With r2SCAN, we obtain for the (100) Co3Fe5 surface (#139) (7.9 Å film) a work function of 4.87 eV.

Calculations on the (100) GaPt2Fe surface (#139) (5.8 Å film) with SCAN+rVV10 yield a work function of 5.17 eV.